When the gas-phase dissociative electron attachment e⁻ + MoHF → MoF + H⁻ is calculated with PBE0-D3(BJ)//ωB97X-D3(BJ) (remark: not checked against measurements), the 0 K thermochemical threshold energy is 1.89 eV.
When NH⁻ formation by electron attachment to gas-phase NHBr with loss of a neutral bromine atom is calculated with B2GP-PLYP-D3(BJ)//ωB97X-D3(BJ) (remark: not checked against measurements), the 0 K thermochemical threshold energy is 1.79 eV.
When the gas-phase dissociative electron attachment e⁻ + SnMe3(NHtBu) → SnMe2(NHtBu) + CH3⁻ is calculated with r2SCAN-D4//ωB97X-D3(BJ) (remark: not checked against measurements), the 0 K thermochemical threshold energy is 2.64 eV.
When the gas-phase ion-pair formation e⁻ + Ga(vinyl) → Ga⁺ + C2H3⁻ + e⁻ is calculated with PBE0-D3(BJ)//ωB97X-D3(BJ) (remark: not checked against measurements), the 0 K thermochemical threshold energy is 8.47 eV.
When the gas-phase ion-pair formation e⁻ + IrOF → IrF⁺ + O⁻ + e⁻ is calculated with B2GP-PLYP-D3(BJ)//ωB97X-D3(BJ) (remark: not checked against measurements; includes a large, rough spin-orbit shift), the 0 K thermochemical threshold energy is 14.21 eV.
When the reaction RuF3(OH)(g) + e⁻ → RuF3⁺(g) + OH(g) + 2e⁻ is calculated with r2SCAN-D4//ωB97X-D3(BJ) (remark: not checked against measurements; a ground state's spin is unsure), the 0 K thermochemical threshold energy is 13.47 eV.
We ran CCSD(T)//ωB97X-D3(BJ) on the gas-phase dissociative ionization e⁻ + PtCl → Pt⁺ + Cl + 2 e⁻ (remark: not checked against measurements) and found that its 0 K thermochemical threshold energy is 12.11 eV.
When the gas-phase dissociative electron attachment e⁻ + Me2S → CH3SCH2 + H⁻ (parent molecule: dimethyl sulfide) is calculated with PBE0-D3(BJ)//ωB97X-D3(BJ) (remark: not checked against measurements), the 0 K thermochemical threshold energy is 3.22 eV.
When O⁻ formation from gaseous POCl by electron-induced ion-pair dissociation, leaving PCl⁺ is calculated with B2GP-PLYP-D3(BJ)//ωB97X-D3(BJ) (remark: not checked against measurements), the 0 K thermochemical threshold energy is 14.21 eV.
We ran B2GP-PLYP-D3(BJ)//ωB97X-D3(BJ) on the gas-phase dissociative electron attachment e⁻ + CCl2 → CCl + Cl⁻ (remark: not checked against measurements) and found that its 0 K thermochemical threshold energy is -0.30 eV.
When the gas-phase ion-pair formation e⁻ + TaH2Cl2 → TaH2Cl⁺ + Cl⁻ + e⁻ is calculated with ωB97M-V//ωB97X-D3(BJ) (remark: not checked against measurements), the 0 K thermochemical threshold energy is 9.20 eV.
When the gas-phase dissociative ionization e⁻ + CH2 → CH⁺ + H + 2 e⁻ is calculated with B2GP-PLYP-D3(BJ)//ωB97X-D3(BJ) (remark: not checked against measurements), the 0 K thermochemical threshold energy is 15.10 eV.
When the gas-phase dissociative ionization e⁻ + TaH2F2 → TaHF2 + H⁺ + 2 e⁻ is calculated with B2GP-PLYP-D3(BJ)//ωB97X-D3(BJ) (remark: not checked against measurements; a ground state's spin is unsure), the 0 K thermochemical threshold energy is 16.57 eV.
When the gas-phase dissociative electron attachment e⁻ + GeMe3(vinyl) → GeMe2(vinyl)⁻ + CH3 is calculated with B2GP-PLYP-D3(BJ)//ωB97X-D3(BJ) (remark: not checked against measurements), the 0 K thermochemical threshold energy is 2.05 eV.
When the gas-phase dissociative electron attachment e⁻ + RhF2(OH) → RhF(OH) + F⁻ is calculated with r2SCAN-D4//ωB97X-D3(BJ) (remark: not checked against measurements), the 0 K thermochemical threshold energy is 0.25 eV.
We ran r2SCAN-D4//ωB97X-D3(BJ) on the gas-phase dissociative ionization e⁻ + C2H3 → CH2⁺ + CH + 2 e⁻ (parent molecule: vinyl radical) (remark: not checked against measurements) and found that its 0 K thermochemical threshold energy is 17.72 eV.
We ran CCSD(T)//ωB97X-D3(BJ) on the gas-phase dissociative ionization e⁻ + GeHI2 → GeI2⁺ + H + 2 e⁻ (remark: not checked against measurements) and found that its 0 K thermochemical threshold energy is 10.43 eV.
When AuCl⁻ formation by electron attachment to gas-phase AuCl2 with loss of a neutral chlorine atom is calculated with B2GP-PLYP-D3(BJ)//ωB97X-D3(BJ) (remark: not checked against measurements), the 0 K thermochemical threshold energy is 0.32 eV.
We ran ωB97M-V//ωB97X-D3(BJ) on the gas-phase dissociative ionization e⁻ + WCp(CO) → W(CO) + Cp⁺ + 2 e⁻ (remark: not checked against measurements; a ground state's spin is unsure) and found that its 0 K thermochemical threshold energy is 13.04 eV.
When the gas-phase dissociative electron attachment e⁻ + Se(OMe) → Se + OCH3⁻ is calculated with PBE0-D3(BJ)//ωB97X-D3(BJ) (remark: not checked against measurements), the 0 K thermochemical threshold energy is 0.94 eV.
We ran B2GP-PLYP-D3(BJ)//ωB97X-D3(BJ) on the gas-phase dissociative electron attachment e⁻ + Ti(iPr)Cl3 → TiCl3⁻ + iPr (remark: not checked against measurements) and found that its 0 K thermochemical threshold energy is 0.18 eV.
When the gas-phase dissociative electron attachment e⁻ + MoCl5(NHtBu) → MoCl5⁻ + NHtBu is calculated with r2SCAN-D4//ωB97X-D3(BJ) (remark: not checked against measurements; the neutral has a lower form), the 0 K thermochemical threshold energy is -2.39 eV.
When SF3⁻ formation by electron attachment to gas-phase SF4 with loss of a neutral fluorine atom is calculated with r2SCAN-D4//ωB97X-D3(BJ) (remark: not checked against measurements), the 0 K thermochemical threshold energy is 1.27 eV.
We ran B2GP-PLYP-D3(BJ)//ωB97X-D3(BJ) on CrCl3⁻ formation by electron attachment to gas-phase CrOCl3 with loss of a neutral oxygen atom (remark: not checked against measurements; spin-contaminated) and found that its 0 K thermochemical threshold energy is 0.07 eV.
We ran PBE0-D3(BJ)//ωB97X-D3(BJ) on the gas-phase dissociative ionization e⁻ + Cu(OH)(dmap) → Cu(OH)⁺ + dmap + 2 e⁻ (dmap: 1-dimethylamino-2-propoxo) (remark: not checked against measurements) and found that its 0 K thermochemical threshold energy is 12.37 eV.
We ran r2SCAN-D4//ωB97X-D3(BJ) on O⁻ formation from gaseous TaO2(OH) by electron-induced ion-pair dissociation, leaving TaO(OH)⁺ (remark: not checked against measurements) and found that its 0 K thermochemical threshold energy is 12.80 eV.
When the gas-phase dissociative ionization e⁻ + GeMe2Et → GeMeEt⁺ + CH3 + 2 e⁻ is calculated with CCSD(T)//ωB97X-D3(BJ) (remark: not checked against measurements), the 0 K thermochemical threshold energy is 9.88 eV.
We ran CCSD(T)//ωB97X-D3(BJ) on electron-impact dissociative attachment of SiOCl(OH) gas forming SiO(OH) and Cl⁻ (remark: not checked against measurements) and found that its 0 K thermochemical threshold energy is 0.97 eV.
When the gas-phase ion-pair formation e⁻ + SiF3(OiPr) → SiF3⁻ + OiPr⁺ (rearranged) + e⁻ is calculated with r2SCAN-D4//ωB97X-D3(BJ) (remark: not checked against measurements), the 0 K thermochemical threshold energy is 8.68 eV.
We ran B2GP-PLYP-D3(BJ)//ωB97X-D3(BJ) on dissociative electron capture by gaseous RuCl(CO)4 to form the RuCl(CO)3⁻ anion and neutral CO (remark: not checked against measurements) and found that its 0 K thermochemical threshold energy is -2.06 eV.
When Cl⁻ formation from gaseous SnCl3(NCO) by electron-induced ion-pair dissociation, leaving SnCl2(NCO)⁺ is calculated with B2GP-PLYP-D3(BJ)//ωB97X-D3(BJ) (remark: not checked against measurements), the 0 K thermochemical threshold energy is 8.64 eV.
We ran CCSD(T)//ωB97X-D3(BJ) on electron-impact dissociative attachment of InHCl gas forming InCl and H⁻ (remark: not checked against measurements) and found that its 0 K thermochemical threshold energy is 0.00 eV.